First-principles data

Q: What does HSE06 hybrid DFT give for Al2Si2O7 (C2/m, monoclinic)?
A: The computed smallest valence-to-conduction band gap at the same k-point is 7.364 eV.